First-principles data

Task: estimate the HSE06 + Boltzmann transport with a constant mean free path result for Chevrel-phase lanthanum molybdenum sulfide (r2SCAN structure) (remark: not checked against measurements).
Answer: orbital magnetoresistance with the field perpendicular to the current (three-axis average, field × mean free path = 100 T nm) 1.3 %, orbital magnetoresistance with the field perpendicular to the current (three-axis average, field × mean free path = 1000 T nm) 31 %, longitudinal orbital magnetoresistance Δρ/ρ at Bℓ = 100 T nm, averaged over three axes 0.52 % and longitudinal orbital magnetoresistance Δρ/ρ at Bℓ = 1000 T nm, averaged over three axes 17 %